When Ca2H2O2ClBr (P3m1) is calculated with GGA-PBEsol, the second-order elastic constant C13 is 27.76 GPa, the second-order elastic constant C33 is 58.74 GPa, the second-order elastic constant C44 is 16.86 GPa, the νH is 0.303, the speed of sound (longitudinal, polycrystalline) is 4.911 km s⁻¹ and the transverse acoustic velocity vT in polycrystalline form is 2.609 km s⁻¹.
We ran optB88-vdW on CaIn2Si2 (P-3m1) and found that its formation energy per atom is -0.14 eV atom⁻¹.
When K2InBiCl6 (R3) is calculated with LDA (remark: doubtful: it includes the strain energy of another functional's geometry), the formation energy per atom is -1.49 eV atom⁻¹.
We ran GGA-PBEsol on ordered K0.5Rb0.5AgO2 (Amm2) (at 7.5 GPa) (remark: without LO-TO splitting) and found that its maximum zone-center phonon frequency (no LO-TO splitting) is 623 cm^-1.
When RuWO4 (I4_1md) is calculated with PET-OMAD-S (machine-learned potential), the volume is 10.8 Å^3/atom.
When Ta2CoAl3 (R-3m) is calculated with rVV10, the volume is 14.9 Å^3/atom.
We ran MACE-MPA-0 (machine-learned potential) on NaKTe (P-62m) and found that its softest optical mode frequency at q = 0 (negative if unstable) is -63.61 cm^-1.
When NiZrF6 (R-3) is calculated with PBEsol+SOC, the net magnetic moment μ is 0.25 μB/atom.
We ran LDA on Ba2IrNi (R3m) (remark: doubtful: it includes the strain energy of another functional's geometry) and found that its formation energy per atom is -0.16 eV atom⁻¹.
We ran HISS on ordered Sr0.5Ca1.5Si0.5Ge0.5O4 (C2) and found that its transverse acoustic velocity vT in polycrystalline form is 3.482 km s⁻¹ and its elastic-constant Debye temperature TD is 481.9 K.
When Au4MnCu (P2/m) is calculated with HISS, the density of states within about 0.4 eV of the Fermi energy is 0.229 states/eV per atom, the spin polarization near the Fermi level is -9.30 % and the largest local spin magnetic moment μ_spin is 4.609 μ_B.
We ran GGA-PBEsol on ordered Cs0.5K0.5NaTe (P4mm) and found that its calculated band gap Eg is 1.87 eV.